| compound | space group | method | mean distance from Ca to its 11 nearest neighbours [Å] |
|---|---|---|---|
| Ca2Cd2P3 | C2/m | DFT-HSE06 | 3.215 |